First-principles data

Ca10Ge16B6O51 (Pba2, No. 32) by HSE06+D3 → unit-cell parameter a 15.009 Å, lattice constant b 26.188 Å, lattice constant c 4.692 Å